DFT-PBEsol gives rutile-phase TiO2 containing 4 Ga and 4 Sb in place of Ti atoms per 8 formula units (lowest arrangement found, stress-free, space group P-421m) (remark: not checked against measurements) an ω_min of the optical phonons at Γ (24-atom cell, nonanalytic term excluded) of 110 1/cm and a frequency of the highest zone-center optical mode (24 atoms per cell, no LO/TO splitting) of 764 1/cm.
DFT-PBEsol gives perovskite-type SrHfO3 in which tantalum replaces 1 of the hafnium atoms and nitrogen replaces 1 of the oxygen atoms in 8 formula units (lowest arrangement found, stress-free, space group P1) (remark: not checked against measurements) an ω_min of the optical phonons at Γ (40-atom cell, nonanalytic term excluded) of 67 1/cm and a frequency of the highest zone-center optical mode (40 atoms per cell, no LO/TO splitting) of 896 1/cm.
DFT-PBEsol gives the RP-type layered perovskite Sr2SnO4 (stress-free, space group P42/ncm) (remark: not checked against measurements) an ω_min of the optical phonons at Γ (28-atom cell, nonanalytic term excluded) of 58 1/cm and a frequency of the highest zone-center optical mode (28 atoms per cell, no LO/TO splitting) of 726 1/cm.
DFT-PBEsol gives the perovskite polymorph of SrHfO3 ((110) film at -2% biaxial strain, space group Pnma) (remark: not checked against measurements) an ω_min of the optical phonons at Γ (20-atom cell, nonanalytic term excluded) of 85 1/cm and a frequency of the highest zone-center optical mode (20 atoms per cell, no LO/TO splitting) of 829 1/cm.
DFT-PBEsol predicts that the perovskite polymorph of AgNbO3 (stress-free, space group P21/c) (remark: not checked against measurements) has an ω_min of the optical phonons at Γ (20-atom cell, nonanalytic term excluded) of 53 1/cm and a frequency of the highest zone-center optical mode (20 atoms per cell, no LO/TO splitting) of 864 1/cm.
DFT-PBEsol predicts that Zr-doped SrTiO3 perovskite (5 Zr replacing Ti per 8 f.u.) (one quasi-random cell, stress-free, space group P1) (remark: not checked against measurements) has an ω_min of the optical phonons at Γ (40-atom cell, nonanalytic term excluded) of 53 1/cm and a frequency of the highest zone-center optical mode (40 atoms per cell, no LO/TO splitting) of 799 1/cm.
DFT-PBEsol predicts that rutile TiO2 ((001) film strained 50% of the way to the lattice of SnO2, space group I-4) (remark: not checked against measurements) has an ω_min of the optical phonons at Γ (24-atom cell, nonanalytic term excluded) of 25 1/cm and a frequency of the highest zone-center optical mode (24 atoms per cell, no LO/TO splitting) of 773 1/cm.
DFT-PBEsol predicts that SrTiO3 perovskite with 2 Na on Sr sites and 1 oxygen vacancy per 4 f.u. (lowest arrangement found, stress-free, space group Cm) (remark: not checked against measurements) has an ω_min of the optical phonons at Γ (19-atom cell, nonanalytic term excluded) of 91 1/cm and a frequency of the highest zone-center optical mode (19 atoms per cell, no LO/TO splitting) of 846 1/cm.